Simulation summary

Formula & System & Method & Shortest I–Co bond length between adsorbate and surface [Å] & Shortest I–Si bond length between adsorbate and surface [Å] \\
\hline
I atom on the mixed Co/Si-terminated CoSi(100) surface bearing 4.3 PF3/nm² & 1.17 nm² cell & rev-vdW-DF2 & 2.58 & 2.72 \\